DFT results

PET-MAD-S 1.6 (machine-learned potential) run on rock salt lead(II) selenide (Fm-3m), +1.6% strain along the [110] axis, no transverse cell relaxation finished: lowest optical phonon frequency at Γ (imaginary shown as negative) = 27.43 cm⁻¹
DFT (PBEsol) run on ordered Si0.5Ge0.5 (P-6m2), -1% [11-20] uniaxial strain finished: lowest optical phonon frequency at Γ (imaginary shown as negative) = 67.63 cm⁻¹
MACE-MPA-0 (machine-learned potential) run on SrAgAs (P63/mmc), +1.2% [1-100] uniaxial strain finished: lowest optical phonon frequency at Γ (imaginary shown as negative) = 56.33 cm⁻¹
DFT-LDA run on CuBiNCl (R3m) finished: lowest optical phonon frequency at Γ (imaginary shown as negative) = -84.63 cm⁻¹